Simulation summary

Br8Cs3In3Pb (space group R-3m, No. 166) | r²SCAN+rVV10 | Bader partial charge averaged over Cs sites: 0.83 e | Bader partial charge averaged over Pb sites: 1.20 e | Bader partial charge averaged over In sites: 0.73 e | Bader partial charge averaged over Br sites: -0.74 e
MnRuTaTi (space group F-43m, No. 216) | r2SCAN meta-GGA | Bader partial charge averaged over Ti sites: 1.40 e | Bader partial charge averaged over Ta sites: 0.91 e | Bader partial charge averaged over Mn sites: -0.60 e | Bader partial charge averaged over Ru sites: -1.71 e
CsRuS2 (space group C2/m) | r²SCAN+rVV10 | Bader partial charge averaged over Cs sites: 0.80 e | Bader partial charge averaged over Ru sites: 0.56 e | Bader partial charge averaged over S sites: -0.68 e
InPdSc2 (space group P4/mmm, No. 123) | r2SCAN meta-GGA | Bader partial charge averaged over Sc sites: 1.50 e | Bader partial charge averaged over Pd sites: -1.76 e | Bader partial charge averaged over In sites: -1.23 e
ScMgPdZn (space group F-43m) | r2SCAN meta-GGA | Bader partial charge averaged over Sc sites: 1.53 e | Bader partial charge averaged over Mg sites: 1.55 e | Bader partial charge averaged over Pd sites: -1.98 e | Bader partial charge averaged over Zn sites: -1.11 e
NiZn2 (space group P4/mmm, No. 123) | r2SCAN meta-GGA | Bader partial charge averaged over Ni sites: -0.41 e | Bader partial charge averaged over Zn sites: 0.21 e
Ir3La2RhSn4 (space group P-4m2, No. 115) | r2SCAN meta-GGA | Bader partial charge averaged over La sites: 1.65 e | Bader partial charge averaged over Rh sites: -0.71 e | Bader partial charge averaged over Ir sites: -1.44 e | Bader partial charge averaged over Sn sites: 0.44 e
Ge12Ni19 (space group C2, No. 5) | r2SCAN meta-GGA | Bader partial charge averaged over Ni sites: -0.11 e | Bader partial charge averaged over Ge sites: 0.18 e
AlAu11Ca (space group C2/m, No. 12) | r2SCAN meta-GGA | Bader partial charge averaged over Ca sites: 1.54 e | Bader partial charge averaged over Au sites: -0.32 e | Bader partial charge averaged over Al sites: 2.00 e
In4BiTe2 (space group I41/amd) | r²SCAN+rVV10 | Bader partial charge averaged over In sites: 0.45 e | Bader partial charge averaged over Bi sites: -0.33 e | Bader partial charge averaged over Te sites: -0.73 e
O3SnTi (space group I4/m, No. 87) | r²SCAN+rVV10 | Bader partial charge averaged over Ti sites: 2.29 e | Bader partial charge averaged over Sn sites: 1.45 e | Bader partial charge averaged over O sites: -1.25 e
CaO3Ru (space group R-3c, No. 167) | r2SCAN meta-GGA | Bader partial charge averaged over Ca sites: 1.61 e | Bader partial charge averaged over Ru sites: 1.84 e | Bader partial charge averaged over O sites: -1.15 e
Al3Ge2PdY3 (space group P-62m, No. 189) | r2SCAN meta-GGA | Bader partial charge averaged over Y sites: 1.58 e | Bader partial charge averaged over Pd sites: -2.88 e | Bader partial charge averaged over Al sites: 0.86 e | Bader partial charge averaged over Ge sites: -2.22 e
La3Ir3Si (space group C2/m) | r2SCAN meta-GGA | Bader partial charge averaged over La sites: 1.43 e | Bader partial charge averaged over Ir sites: -1.73 e | Bader partial charge averaged over Si sites: 0.89 e
Mn2Na3Te4 (space group C2/c, No. 15) | r²SCAN+rVV10 | Bader partial charge averaged over Na sites: 0.85 e | Bader partial charge averaged over Mn sites: 0.89 e | Bader partial charge averaged over Te sites: -1.08 e
LaTi3O7 (space group P21/m) | r²SCAN+U | Bader partial charge averaged over La sites: 2.22 e | Bader partial charge averaged over Ti sites: 2.27 e | Bader partial charge averaged over O sites: -1.29 e
Co3Mn5O16 (space group Cm, No. 8) | r²SCAN+U | Bader partial charge averaged over Co sites: 1.67 e | Bader partial charge averaged over Mn sites: 2.01 e | Bader partial charge averaged over O sites: -0.94 e
Ge2LaPdRh (space group P4/nmm, No. 129) | r2SCAN meta-GGA | Bader partial charge averaged over La sites: 1.61 e | Bader partial charge averaged over Rh sites: -0.93 e | Bader partial charge averaged over Pd sites: -0.60 e | Bader partial charge averaged over Ge sites: -0.04 e
Au5Ca2Si2 (space group P4/mmm, No. 123) | r2SCAN meta-GGA | Bader partial charge averaged over Ca sites: 1.46 e | Bader partial charge averaged over Au sites: -0.78 e | Bader partial charge averaged over Si sites: 0.49 e
Ba2AgInO4 (space group P4/mmm) | r2SCAN meta-GGA | Bader partial charge averaged over Ag sites: 0.29 e | Bader partial charge averaged over Ba sites: 1.54 e | Bader partial charge averaged over In sites: 1.96 e | Bader partial charge averaged over O sites: -1.34 e
Ca2O4SrZn (space group Cmcm, No. 63) | r2SCAN meta-GGA | Bader partial charge averaged over Sr sites: 1.58 e | Bader partial charge averaged over Ca sites: 1.53 e | Bader partial charge averaged over Zn sites: 1.15 e | Bader partial charge averaged over O sites: -1.45 e
Al6Ca4O16W (space group I-4, No. 82) | r2SCAN meta-GGA | Bader partial charge averaged over Ca sites: 1.64 e | Bader partial charge averaged over Al sites: 2.57 e | Bader partial charge averaged over W sites: 2.92 e | Bader partial charge averaged over O sites: -1.56 e
CTaZr (space group P3m1, No. 156) | r2SCAN meta-GGA | Bader partial charge averaged over Zr sites: 1.42 e | Bader partial charge averaged over Ta sites: 0.63 e | Bader partial charge averaged over C sites: -2.05 e
ZnMnN (space group Cm) | r2SCAN meta-GGA | Bader partial charge averaged over Zn sites: 0.19 e | Bader partial charge averaged over Mn sites: 1.12 e | Bader partial charge averaged over N sites: -1.30 e
CuMg30AlO32 (space group P4/mmm) | r2SCAN meta-GGA | Bader partial charge averaged over Cu sites: 0.64 e | Bader partial charge averaged over Mg sites: 1.74 e | Bader partial charge averaged over Al sites: 2.58 e | Bader partial charge averaged over O sites: -1.73 e
Sc2WFe5B2 (space group P4/mbm) | r2SCAN meta-GGA | Bader partial charge averaged over Sc sites: 1.51 e | Bader partial charge averaged over W sites: -0.13 e | Bader partial charge averaged over Fe sites: -0.20 e | Bader partial charge averaged over B sites: -0.93 e
Fe2GaIr (space group P4/mmm, No. 123) | r2SCAN meta-GGA | Bader partial charge averaged over Fe sites: 0.42 e | Bader partial charge averaged over Ir sites: -1.21 e | Bader partial charge averaged over Ga sites: 0.37 e
F9Na2PuRb3 (space group P-3m1, No. 164) | r²SCAN+U | Bader partial charge averaged over Rb sites: 0.90 e | Bader partial charge averaged over Na sites: 0.90 e | Bader partial charge averaged over Pu sites: 2.71 e | Bader partial charge averaged over F sites: -0.80 e
FeNi5Ir2 (space group Pbam) | r2SCAN meta-GGA | Bader partial charge averaged over Fe sites: 0.69 e | Bader partial charge averaged over Ni sites: 0.13 e | Bader partial charge averaged over Ir sites: -0.67 e
Mo2Pd5Pt5 (space group C2/m, No. 12) | r2SCAN meta-GGA | Bader partial charge averaged over Mo sites: 1.23 e | Bader partial charge averaged over Pd sites: -0.08 e | Bader partial charge averaged over Pt sites: -0.41 e
CoGe3Sc3 (space group C2/m, No. 12) | r2SCAN meta-GGA | Bader partial charge averaged over Sc sites: 1.51 e | Bader partial charge averaged over Co sites: -0.56 e | Bader partial charge averaged over Ge sites: -1.32 e
YbPtP (space group P-6m2) | r2SCAN meta-GGA | Bader partial charge averaged over Yb sites: 1.61 e | Bader partial charge averaged over Pt sites: -1.00 e | Bader partial charge averaged over P sites: -0.61 e